When RbKPdBr₄ [Pmmm, no. 47] is calculated with DD-r2SCANH, the calculated gap between filled and empty levels is 4.290 eV.

We ran HSE06 hybrid DFT on a neutral missing In atom (site 2 of 2) in In₃AlP₃As [Cm, no. 8] (32-atom cell) and found that its calculated gap between filled and empty levels is 0.000 eV.

We ran DFT-LDA on W on the Ga site in GaSb-I (1 in 16) and found that its calculated gap between filled and empty levels is 0.000 eV.

When Na on the Si site in Zn₂SiO₄-II (1 in 6) is calculated with LC-ωPBE, the calculated gap between filled and empty levels is 0.000 eV, the net spin moment of the cell is 3 μB and the largest spin moment on one atom is 0.629 μB.

When zinc-blende HgSe [F-43m] is calculated with AM05, the calculated gap between filled and empty levels is 0.000 eV.

We ran GGA-PBEsol on a neutral missing Ge atom (site 3 of 3) in FeGe₃ [P1̄, no. 2] (32-atom cell) and found that its calculated gap between filled and empty levels is 0.000 eV.

When a neutral H vacancy (site 1 of 2) in RbH4VO2F4 [C2/c] (24-atom cell) is calculated with HSE06 hybrid DFT, the calculated gap between filled and empty levels is 2.510 eV, the net spin moment of the cell is 3 μB and the largest spin moment on one atom is 1.873 μB.

We ran r2SCAN meta-GGA on a neutral missing Ga atom (next to 3 N) in Ga₃N₂As [P6₃mc, no. 186] (48-atom cell) and found that its calculated gap between filled and empty levels is 0.000 eV.

We ran LC-ωPBE on Rh on the Mg site in zincblende MgSe (1 in 27) and found that its calculated gap between filled and empty levels is 7.363 eV, its net spin moment of the cell is 3 μB and its largest spin moment on one atom is 2.019 μB.

When N substituting for Se (site 2 of 2) in Mo4SSe2Te5 [Cm] (1 in 4) is calculated with DFT-LDA, the calculated gap between filled and empty levels is 0.000 eV.

We ran HSE06 hybrid DFT on Ga on the Zn site (site 4 of 5) in MgHg₂Zn₅S₈ [P3m1, no. 156] (1 in 15) and found that its calculated gap between filled and empty levels is 0.000 eV.

When a neutral Li-on-As antisite in Li₂BaAs₂ [I4/mmm, no. 139] (45-atom cell) is calculated with GGA-PBEsol, the calculated gap between filled and empty levels is 0.039 eV.

We ran GGA-PBEsol on Cl substituting for O (next to 1 Cr) in CrIn2SbO8 [Cmmm] (1 in 16) and found that its calculated gap between filled and empty levels is 0.000 eV.

When Mo on the Ti site in TiPdSi [Pnma, no. 62] (25% Mo) is calculated with r2SCAN+D3(BJ)-ATM, the calculated gap between filled and empty levels is 0.000 eV.

When CdCrF6 [R-3] is calculated with HSE06 hybrid DFT, the calculated gap between filled and empty levels is 3.146 eV and the largest spin moment on one atom is 1.745 μB.

When Mo substituting for Si in orthorhombic SiSe2 [Ibam] (1 in 12) is calculated with r2SCANh, the calculated gap between filled and empty levels is 1.215 eV.

We ran r2SCAN0 on neutral interstitial Cu in CuN₃C₃H₄Cl [P1̄, no. 2] (24-atom cell) and found that its calculated gap between filled and empty levels is 2.296 eV, its net spin moment of the cell is 1 μB and its largest spin moment on one atom is 0.291 μB.

When Ru3Sn7 [Im-3m] is calculated with TM, the calculated gap between filled and empty levels is 0.000 eV.

When KFeAgF6 [C2] is calculated with GGA-PBEsol, the calculated gap between filled and empty levels is 0.353 eV.

When Pt4S3Se4Te [Cm] is calculated with r2SCAN+rVV10, the calculated gap between filled and empty levels is 0.043 eV.

When Ti on the Sc site in ScAlO₃ perovskite [Pnma, no. 62] (1 in 8) is calculated with HSE06 hybrid DFT, the calculated gap between filled and empty levels is 3.124 eV, the net spin moment of the cell is 1 μB and the largest spin moment on one atom is 0.809 μB.

We ran HISS+SOC on BaCaAu₂As₂ [P3̄m1, no. 164] and found that its calculated gap between filled and empty levels is 0.000 eV.

When Sb substituting for Se (site 6 of 6) in In7GaTe2Se6 [Pm] (1 in 12) is calculated with rVV10, the calculated gap between filled and empty levels is 0.000 eV.

We ran rVV10 on In on the Sn site in PbSnS₂ [R3̄m, no. 166] (1 in 7) and found that its calculated gap between filled and empty levels is 0.000 eV.

When Cl on the S site (site 4 of 4) in W₃MoS₄Se₂Te₂ [P3m1, no. 156] (1 in 16) is calculated with r2SCAN+D3(BJ)-ATM, the calculated gap between filled and empty levels is 0.000 eV.

When a neutral missing Sr atom (11-fold site) in Sr₆SiSn₂ [P31m, no. 157] (27-atom cell) is calculated with mBEEF, the calculated gap between filled and empty levels is 0.000 eV.

When P substituting for Se (site 5 of 5) in MgZn5SSe5 [Pm] (1 in 10) is calculated with HSE06 hybrid DFT, the calculated gap between filled and empty levels is 0.000 eV.

We ran r2SCAN meta-GGA on a neutral missing W atom (next to 3 S and 3 Te) in WMoSTe₃ [P3m1, no. 156] (48-atom cell) and found that its calculated gap between filled and empty levels is 0.023 eV.

When TaRu₂In [P4/mmm, no. 123] is calculated with r2SCAN+rVV10, the calculated gap between filled and empty levels is 0.000 eV.

We ran r2SCAN meta-GGA on neutral interstitial Sb in GaAlAsSb [R3m, no. 160] (32-atom cell) and found that its calculated gap between filled and empty levels is 0.000 eV.

When Cd on the Si site in SrSiO₃ [Pm3̄m, no. 221] (1 in 8) is calculated with HSE06 hybrid DFT, the calculated gap between filled and empty levels is 2.070 eV, the net spin moment of the cell is 2 μB and the largest spin moment on one atom is 0.473 μB.

When a neutral Bi-on-Sb antisite in In2SbBi [P-4m2] (32-atom cell) is calculated with GGA-PBEsol, the calculated gap between filled and empty levels is 0.000 eV.